Compound; Symmetry; Case; Method; Remark; Result
ordered In₀.₅Ga₀.₅S; C2/c, monoclinic; -; DFT (PBEsol); -; "G_VRH 11.46 GPa; Young's modulus (Voigt–Reuss–Hill average) 29.65 GPa; maximum phonon frequency at Γ (simulation cell) 387.3 cm^-1; longitudinal wave speed cL in a polycrystal 2.964 km s⁻¹"
K₂CuIrH₆; P3̄m1, trigonal; -; r2SCAN meta-GGA; -; average volume per atom 13.8 Å^3/atom
La₃Ag₂Al₄; -; (001)-cut slab, thickness: approx. 8 Å, indexing: ordered cell; DFT (PBEsol); -; theoretical band gap 0.00 eV
Pd₄Te(001) surface; P4̄2₁c, tetragonal; slab thickness = 5.7 Å; r2SCAN meta-GGA; -; "average nearest-neighbour interatomic distance 2.619 Å; slab thickness d between the centres of the outermost atoms 4.148 Å; minimum interatomic distance 2.592 Å"
Y₃Fe₄Ga₄; I4̄2m, tetragonal; neutral gallium-on-iron antisite defect, 33-atom simulation cell, with respect to the elemental phases; HSE06 hybrid DFT; doubtful: it includes the strain energy of another functional's geometry; energy of formation -1.20 eV
SiO₂; P1, triclinic; antimony incorporated on the silicon sublattice (site 1 of 4), site fraction 1/16; SevenNet-l3i5+D3(BJ) (machine-learned potential); doubtful: the cell isn't fully relaxed; substitution energy 5.93 eV
CaY3Zr2N6; C2/m; neutral N vacancy (next to 2 Ca, 3 Y and 1 Zr), 36-atom cell; DFT (PBEsol); -; average DOS within approximately ±0.4 eV of the Fermi level 0.225 states/eV per atom
Y₂ZrIr₃; P6₃/mmc, hexagonal; -; DFT-LDA; doubtful: it includes the strain energy of another functional's geometry; E_f -0.86 eV per atom